Computed values

compound, space group, system, functional, calculated band gap [eV]
SO2, Aea2, at 2 GPa, GW (G0W0@r2SCAN), 6.03